DFT results

single Ta-for-W substitution in a freestanding 2H-WS2 monolayer strained in plane to ε_xx = ε_yy = +2%; r2SCAN+rVV10; most stable charge with Fermi level in mid gap: -1 e
Si on S's site in free-standing monolayer 1T-PtS2; r2SCAN+rVV10; most stable charge with Fermi level in mid gap: 0.00 e
Si adatom on a freestanding InSe monolayer; r2SCAN+rVV10 (remark: a further charge may be stable); most stable charge with Fermi level in mid gap: 1 e
Sb on Se's site in free-standing monolayer PdSe2 (pentagonal); HSE; most stable charge with Fermi level in mid gap: 0.00 e; highest stable charge: 0.00 e; lowest stable charge: -1 e
substrate-free 1L 2H-WTe2 with one F adatom; dielectric-dependent range-separated hybrid r2SCAN; most stable charge with Fermi level in mid gap: -1 e; highest stable charge: 1 e; lowest stable charge: -1 e